First-principles data

SevenNet-l3i5 (machine-learned potential) predicts that Li$_3$Hg$_2$In$_3$Te$_8$ (P-4) has a lowest zone-center optical phonon frequency (negative if imaginary) of 20.40 cm⁻¹.
PET-OMat-S (machine-learned potential) predicts that MgGeTe$_2$ (R-3m) has a lowest zone-center optical phonon frequency (negative if imaginary) of 45.64 cm⁻¹.
PET-OMAD-S (machine-learned potential) predicts that ordered Mo$_{0.5}$W$_{0.5}$SiC$_2$ (P3m1) has a lowest zone-center optical phonon frequency (negative if imaginary) of 98.89 cm⁻¹.
r2SCAN predicts that SiGe$_4$C (P3m1) (+0.75% uniaxial strain parallel to [1-100]) has a lowest zone-center optical phonon frequency (negative if imaginary) of 69.81 cm⁻¹.